r2SCAN gives the Cl_O defect (next to 3 Cd and 1 Zn) in rhombohedral ordered Cd₀.₅Zn₀.₅O (R3m) (1 out of 16) a substitution energy of 1.3 eV.
r2SCAN+SOC predicts that the Zr_Hf defect (next to 6 N) in tetragonal Hf₂Nb₂CN₃ (P4/mmm) (1 out of 8) has a substitution energy of -0.1 eV.
SOGGA gives Hg substituting for Al (next to 6 Al and 8 Cu) in CoCu3Al4 (P4/mmm) (1 in 16) (remark: doubtful: it includes the strain energy of another functional's geometry) a substitution energy of 0.5 eV.
rev-vdW-DF2 predicts that the Cl_Se defect (site 1 of 5) in trigonal Pt₄SSe₅Te₂ (P3m1) (1 out of 15) (remark: doubtful: it includes the strain energy of another functional's geometry) has a substitution energy of 0.2 eV.
HSE06 predicts that the Pt_Ru defect in cubic TaRuCoZn (F4̄3m) (1 out of 8) has a substitution energy of 0.6 eV.
r2SCAN gives the Al_Ga defect in tetragonal Ga₄GeSb₂Te (I4̄2m) (1 out of 16) a substitution energy of -0.1 eV.
PET-OMat-S (machine-learned potential) gives the Ga_Si defect in LiInSi₂O₆ clinopyroxene (1 out of 8) a substitution energy of 4.7 eV.
optB86b-vdW predicts that the Au_Sn defect in Ruddlesden-Popper Ba₂SnO₄ (1 out of 5) (remark: doubtful: it includes the strain energy of another functional's geometry) has a substitution energy of 5.9 eV.
vdW-DF3-opt2 predicts that the Pb_In defect (next to 3 As and 1 Sb) in rhombohedral In₃GaAsSb₃ (R3m) (1 out of 12) has a substitution energy of 0.8 eV.
HSE06 gives the Zr_Ta defect (site 3 of 3) in tetragonal Ta₅W₃ (P4/mmm) (1 out of 20) a substitution energy of 0.9 eV.
r2SCAN gives the Cu_Mg defect in tetragonal Mg₂CdZn₂Te₅ (I4̄m2) (1 out of 10) a substitution energy of 2.7 eV.
BEEF-vdW predicts that the W_Nb defect in cubic Nb₃In (Pm3̄n) (1 out of 24) (remark: doubtful: it includes the strain energy of another functional's geometry) has a substitution energy of 0.6 eV.
r2SCAN gives the Bi_Fe defect in tetragonal FeIn₂Se₄ (I4̄) (1 out of 5) a substitution energy of 1.1 eV.
r2SCAN predicts that the I_S defect in tetragonal TiS₂ (I4₁/amd) (1 out of 16) has a substitution energy of 0.3 eV.
PBEsol predicts that the Pd_Fe defect in Heusler FeCo₂Ge (Fm3̄m) (1 out of 8) has a substitution energy of 0.1 eV.
r2SCAN+SOC gives the Ta_Sc defect in orthorhombic ScTiNi (Pnma) (1 out of 8) (remark: doubtful: it includes the strain energy of another functional's geometry) a substitution energy of 0.8 eV.
MACE-MPA-0 (machine-learned potential) gives the Ga_Si defect in orthorhombic FeAl₃Si₂ (Pbcn) (1 out of 8) a substitution energy of 0.1 eV.
r2SCAN predicts that Se substituting for Te (8-fold site) in Y7Co2Te2 (Imm2) (1 in 6) has a substitution energy of -0.6 eV.
r2SCAN predicts that the As_S defect (site 3 of 4) in monoclinic Pb₄Sn₃S₄Se₃ (Cm) (1 out of 12) (remark: doubtful: it includes the strain energy of another functional's geometry) has a substitution energy of 1.5 eV.
HSE06 gives the Ca_Sc defect in ScAlO₃ perovskite (Pnma) (1 out of 8) (remark: doubtful: it includes the strain energy of another functional's geometry) a substitution energy of 5.3 eV.
BEEF-vdW predicts that the Mg_Ti defect (10-fold site) in tetragonal Ti₃Cu₄ (I4/mmm) (1 out of 15) (remark: doubtful: it includes the strain energy of another functional's geometry) has a substitution energy of 0.1 eV.
PBEsol gives the Cu_Zn defect in rhombohedral BaIrZnIn (R3m) (1 out of 8) a substitution energy of 0.6 eV.
r2SCAN predicts that Li substituting for Mo in Mo2GaC MAX phase (P63/mmc) (1 in 16) has a substitution energy of -0.4 eV.
MS-B86bl gives the Ru_Ir defect in tetragonal Mg₃ZrIr₄ (P4/mmm) (1 out of 16) (remark: doubtful: it includes the strain energy of another functional's geometry) a substitution energy of 1.0 eV.